First-principles data

An O atom (bonded to 1 In and 3 Zn; 3.48 Å from the defect) at interstitial H (charge +1; as a hydroxyl; nearest metals Zn at 2.4 Å, In at 2.7 Å, Zn at 2.9 Å, Ga at 3.0 Å and Zn at 3.0 Å) in InGaZnO4 quenched into the amorphous state at 3 K ps⁻¹ was studied in r2SCAN (remark: such values missed their lab check; a learned potential made the glass; includes a lasting rearrangement of the glass), where its quadrupole coupling C_Q of ¹⁷O equals -1.77 MHz and its field-gradient asymmetry η equals 0.50.

An O atom (bonded to 4 In; 3.73 Å from the defect) at an O vacancy holding two H (charge +2; as one H on metal and a hydroxyl; the missing O was bonded to 3 In and 1 Zn; nearest metals In at 2.0 Å, In at 2.5 Å, In at 2.6 Å, Zn at 2.6 Å and In at 3.6 Å) in amorphous InGaZnO_x (In/Ga/Zn molar ratio 5/1/3) was studied in r2SCAN (remark: such values missed their lab check; a learned potential made the glass), where its quadrupole coupling C_Q of ¹⁷O equals 2.41 MHz and its field-gradient asymmetry η equals 0.46.

An O atom (neighbours Zn at 1.93 Å (which has 4 O), In at 2.08 Å (5 O), Zn at 2.12 Å (4 O), In at 2.24 Å (6 O); 2.93 Å from the defect) at an O vacancy (charge +2; the missing O was bonded to 1 In and 3 Zn; nearest metals Zn at 2.3 Å, Zn at 2.3 Å, Zn at 2.5 Å, In at 2.5 Å and Zn at 3.0 Å) in amorphous In-Zn oxide (In:Zn = 1:1) was studied in r2SCAN (remark: such values missed their lab check; a learned potential made the glass), where its quadrupole coupling C_Q of ¹⁷O equals -3.33 MHz and its field-gradient asymmetry η equals 0.45.

An O atom (bonded to 2 In, 1 Ga and 1 Zn at 1.93 to 2.24 Å) in amorphous InGaZnO_x (In/Ga/Zn molar ratio 2/1/1) (defect-free, melt-quenched sample 3) was studied in r2SCAN (remark: such values missed their lab check; a learned potential made the glass), where its quadrupole coupling C_Q of ¹⁷O equals -1.22 MHz and its field-gradient asymmetry η equals 0.40.

An O atom (bonded to 3 Ga; 1.80 Å from the defect) at an O vacancy holding two H (charge +2; as one H on metal and a hydroxyl; the missing O was bonded to 3 Ga; nearest metals Ga at 1.8 Å, Ga at 1.8 Å, Ga at 2.6 Å, Ga at 3.1 Å and Ga at 3.5 Å) in amorphous Ga2O3 was studied in r2SCAN (remark: such values missed their lab check; a learned potential made the glass; the sign means little, as η is near 1), where its quadrupole coupling C_Q of ¹⁷O equals 3.92 MHz and its field-gradient asymmetry η equals 0.95.

Within r2SCAN, an O atom (bonded to 3 In and 1 Zn at 1.99 to 2.25 Å) in amorphous InGaZnO_x (In/Ga/Zn molar ratio 2/1/2) (defect-free, melt-quenched sample 1) (remark: such values missed their lab check; a learned potential made the glass) is found to have a quadrupole coupling C_Q of ¹⁷O of 1.90 MHz and a field-gradient asymmetry η of 0.61.

Within HSE06 on r2SCAN geometries, an O atom (bonded to 1 In, 1 Ga and 1 Zn; 3.72 Å from the defect) at an O vacancy (charge +2; the missing O was bonded to 1 In and 2 Ga; nearest metals In at 1.8 Å, Ga at 1.9 Å, Ga at 2.2 Å, Ga at 3.5 Å and Zn at 3.7 Å) in amorphous InGaZnO_x (In/Ga/Zn molar ratio 1/2/1) (remark: such values missed their lab check; a learned potential made the glass; includes a lasting rearrangement of the glass) is found to have a quadrupole coupling C_Q of ¹⁷O of 5.19 MHz.

Within r2SCAN with semicore states, an O atom (bonded to 2 In, 1 Ga and 1 Zn at 1.90 to 2.19 Å) in amorphous InGaZnO_x (In/Ga/Zn molar ratio 2/2/1) (defect-free, melt-quenched sample 5) (remark: such values missed their lab check; a learned potential made the glass) is found to have a quadrupole coupling C_Q of ¹⁷O of 1.78 MHz.

An O atom (bonded to 1 Ga and 2 Zn; 3.56 Å from the defect) at interstitial H (charge -1; as a hydroxyl; nearest metals Ga at 2.4 Å, Zn at 2.5 Å, Zn at 2.6 Å, Zn at 2.7 Å and Ga at 2.9 Å) in amorphous In-Ga-Zn oxide (In:Ga:Zn = 1:3:6) was studied in HSE06 on r2SCAN geometries (remark: such values missed their lab check; a learned potential made the glass; metals trap two of the electrons, and in HSE06 such forms are almost never as stable as charge +1; includes a lasting rearrangement of the glass; the sign means little, as η is near 1), where its quadrupole coupling C_Q of ¹⁷O equals -4.94 MHz.

Within HSE06 on r2SCAN geometries, an O atom (bonded to 2 In and 2 Zn at 1.99 to 2.26 Å) in a-In-Zn-O (cation ratio In:Zn = 1:3) (defect-free, melt-quenched sample 3) (remark: such values missed their lab check; a learned potential made the glass) is found to have a quadrupole coupling C_Q of ¹⁷O of 3.31 MHz.

Within HSE06 on r2SCAN geometries, an O atom (bonded to 2 In and 2 Zn at 1.94 to 2.22 Å) in amorphous InGaZnO_x (In/Ga/Zn molar ratio 4/2/3) (defect-free, melt-quenched sample 3) (remark: such values missed their lab check; a learned potential made the glass) is found to have a quadrupole coupling C_Q of ¹⁷O of -1.67 MHz.

Within r2SCAN with semicore states, an O atom (bonded to 2 In, 1 Ga and 1 Zn at 1.84 to 2.27 Å) in amorphous In-Ga-Zn oxide (In:Ga:Zn = 5:1:6) (defect-free, quenched sample 3) (remark: such values missed their lab check; a learned potential made the glass) is found to have a quadrupole coupling C_Q of ¹⁷O of 2.53 MHz.